Computed values

PBEsol predicts that a neutral Ge-on-C antisite (next to 4 Si) in GeSiC2 in P3m1 (32-atom cell, from the pure elements) has a formation enthalpy of 4.36 eV. PBEsol gives the (001) surface of Ni2GeSi in P21 (9.2 Å film) a surface energy σ of 1.00 J/m².